DFT results

crystal & space group & case & theory & result \\
\hline
ScGe2TaO8 & I-4m2 & - & HSE06+BSE & binding energy of the lowest direct exciton 0.710 eV; energy of the lowest bright exciton 5.105 eV; refractive index at 589 nm with excitons 2.181 \\
ScNbO4 (scandium niobium oxide) & Pnc2 & - & G0W0+BSE & binding energy of the lowest direct exciton 0.714 eV; energy of the lowest bright exciton 4.906 eV; refractive index at 589 nm with excitons 2.208 \\
Na2ScBO4 & I-4 & - & HSE06+BSE & binding energy of the lowest direct exciton 0.993 eV; energy of the lowest bright exciton 5.044 eV; refractive index at 589 nm with excitons 1.826 \\
Cs3PS4 & I-43m & - & HSE06+BSE & binding energy of the lowest direct exciton 1.306 eV \\
CsZn2BO3Cl2 & R32 & -0.5% (0001) biaxial strain & G0W0+BSE & binding energy of the lowest direct exciton 1.084 eV; energy of the lowest bright exciton 6.189 eV; refractive index at 589 nm with excitons 1.601 \\
CsInW2O8 (cesium indium tungsten oxide) & P-3m1 & under biaxial strain of -3% in the (10-10) plane, other dimensions fixed & HSE06+BSE & binding energy of the lowest direct exciton 2.249 eV; energy of the lowest bright exciton 4.686 eV; refractive index at 589 nm with excitons 1.794 \\
cubic double perovskite Sr2AlNbO6 & - & under biaxial strain of +1% in the (110) plane, other dimensions fixed & HSE06+BSE & binding energy of the lowest direct exciton 0.725 eV; refractive index at 589 nm with excitons 2.198 \\
Sr3Ti2ZrO9 (strontium titanium zirconium oxide) & P-3m1 & +1.2% (0001) biaxial strain & G0W0+BSE & binding energy of the lowest direct exciton 0.567 eV; energy of the lowest bright exciton 3.862 eV; refractive index at 589 nm with excitons 2.239 \\